According to r2SCAN+rVV10 shifted to the HSE06 gap, CsPbDyI<sub>6</sub> [#149] (remark: 4f levels left out) has an onset of direct absorption at 1 per μm of 4.01 eV, a calculated onset above band gap of 0.01 eV, an onset of direct absorption at 10 per μm of 4.08 eV, a direct absorption at 589 nm of 0.00 per μm and an efficiency of an ideal solar cell 0.5 μm thick by direct absorption of 0.0 %.
At the r2SCAN shifted to the HSE06 gap level, CsSnSbF<sub>6</sub> [#143] shows an onset of direct absorption at 1 per μm of 5.88 eV, a calculated onset above band gap of 0.56 eV, an onset of direct absorption at 10 per μm of 5.93 eV, a direct absorption at 589 nm of 0.00 per μm and an efficiency of an ideal solar cell 0.5 μm thick by direct absorption of 0.0 %.
At the r2SCAN shifted to the HSE06 gap level, Ba<sub>3</sub>Ta<sub>2</sub>O<sub>8</sub> [#166] shows an onset of direct absorption at 1 per μm of 6.34 eV, a calculated onset above band gap of 0.27 eV, an onset of direct absorption at 10 per μm of 6.81 eV, a direct absorption at 589 nm of 0.00 per μm and an efficiency of an ideal solar cell 0.5 μm thick by direct absorption of 0.0 %.
According to r2SCAN+rVV10 shifted to the HSE06 gap, LuAgP2S6 [P-31c] has an onset of direct absorption at 1 per μm of 3.37 eV, a calculated onset above band gap of 0.08 eV, an onset of direct absorption at 10 per μm of 3.87 eV, a direct absorption at 589 nm of 0.00 per μm and an efficiency of an ideal solar cell 0.5 μm thick by direct absorption of 1.8 %.
According to r2SCAN+U+rVV10 shifted to the HSE06 gap, LiTl<sub>2</sub>CrCl<sub>6</sub> [#164] has an onset of direct absorption at 1 per μm of 3.98 eV, a calculated onset above band gap of 0.12 eV, an onset of direct absorption at 10 per μm of 4.51 eV, a direct absorption at 589 nm of 0.00 per μm and an efficiency of an ideal solar cell 0.5 μm thick by direct absorption of 0.1 %.
At the r2SCAN+rVV10 shifted to the HSE06 gap level, Cs3Ba2US6 [C2/m] shows an onset of direct absorption at 1 per μm of 3.36 eV, a calculated onset above band gap of 0.61 eV, an onset of direct absorption at 10 per μm of 3.70 eV, a direct absorption at 589 nm of 0.00 per μm and an efficiency of an ideal solar cell 0.5 μm thick by direct absorption of 2.1 %.
According to r2SCAN+rVV10 shifted to the HSE06 gap, Na<sub>2</sub>TlScBr<sub>6</sub> [#146] has an onset of direct absorption at 1 per μm of 4.08 eV, a calculated onset above band gap of 0.10 eV, an onset of direct absorption at 10 per μm of 4.10 eV, a direct absorption at 589 nm of 0.00 per μm and an efficiency of an ideal solar cell 0.5 μm thick by direct absorption of 0.0 %.
At the r2SCAN+rVV10 shifted to the HSE06 gap level, C20H6F8N6O6 [P-1] shows an onset of direct absorption at 1 per μm of 5.23 eV, a calculated onset above band gap of 0.00 eV, an onset of direct absorption at 10 per μm of 5.37 eV, a direct absorption at 589 nm of 0.00 per μm and an efficiency of an ideal solar cell 0.5 μm thick by direct absorption of 0.0 %.
At the r2SCAN+U+rVV10 shifted to the HSE06 gap level, CsCo<sub>2</sub>SbBr<sub>8</sub> [#148] shows an onset of direct absorption at 1 per μm of 3.32 eV, a calculated onset above band gap of 0.04 eV, an onset of direct absorption at 10 per μm of 3.49 eV, a direct absorption at 589 nm of 0.00 per μm and an efficiency of an ideal solar cell 0.5 μm thick by direct absorption of 2.1 %.
At the r2SCAN shifted to the HSE06 gap level, BaCd<sub>2</sub>(AsO<sub>4</sub>)<sub>2</sub> [#148] shows an onset of direct absorption at 1 per μm of 4.58 eV, a calculated onset above band gap of 0.79 eV, an onset of direct absorption at 10 per μm of 5.19 eV, a direct absorption at 589 nm of 0.00 per μm and an efficiency of an ideal solar cell 0.5 μm thick by direct absorption of 0.1 %.
According to r2SCAN shifted to the HSE06 gap, Dy3WO6(BO3) [P63] (remark: 4f levels left out) has an onset of direct absorption at 1 per μm of 5.11 eV, a calculated onset above band gap of 0.23 eV, an onset of direct absorption at 10 per μm of 5.43 eV, a direct absorption at 589 nm of 0.00 per μm and an efficiency of an ideal solar cell 0.5 μm thick by direct absorption of 0.0 %.
According to r2SCAN shifted to the HSE06 gap, Ba2P2O7 [Amm2] has an onset of direct absorption at 1 per μm of 7.56 eV, a calculated onset above band gap of 1.21 eV, an onset of direct absorption at 10 per μm of 8.46 eV, a direct absorption at 589 nm of 0.00 per μm and an efficiency of an ideal solar cell 0.5 μm thick by direct absorption of 0.0 %.
At the r2SCAN shifted to the HSE06 gap+SOC level, BiO(NO<sub>3</sub>) [#39] shows an onset of direct absorption at 1 per μm of 4.10 eV, a calculated onset above band gap of 0.29 eV, an onset of direct absorption at 10 per μm of 4.39 eV, a direct absorption at 589 nm of 0.00 per μm and an efficiency of an ideal solar cell 0.5 μm thick by direct absorption of 0.0 %.
According to r2SCAN shifted to the HSE06 gap, KCu<sub>7</sub>CdO<sub>2</sub>(SeO<sub>3</sub>)<sub>2</sub>Cl<sub>9</sub> [#12] has an onset of direct absorption at 1 per μm of 3.06 eV, a calculated onset above band gap of 0.16 eV, an onset of direct absorption at 10 per μm of 3.31 eV, a direct absorption at 589 nm of 0.00 per μm and an efficiency of an ideal solar cell 0.5 μm thick by direct absorption of 3.8 %.
At the r2SCAN+rVV10 shifted to the HSE06 gap level, C<sub>6</sub>H<sub>16</sub>N<sub>2</sub>S<sub>4</sub>W [#2] shows an onset of direct absorption at 1 per μm of 3.31 eV, a calculated onset above band gap of 0.14 eV, an onset of direct absorption at 10 per μm of 3.37 eV, a direct absorption at 589 nm of 0.00 per μm and an efficiency of an ideal solar cell 0.5 μm thick by direct absorption of 2.3 %.
According to r2SCAN+rVV10 shifted to the HSE06 gap, C<sub>5</sub>H<sub>12</sub>ClN [#14] has an onset of direct absorption at 1 per μm of 4.82 eV, a calculated onset above band gap of 0.01 eV, an onset of direct absorption at 10 per μm of 4.86 eV, a direct absorption at 589 nm of 0.00 per μm and an efficiency of an ideal solar cell 0.5 μm thick by direct absorption of 0.0 %.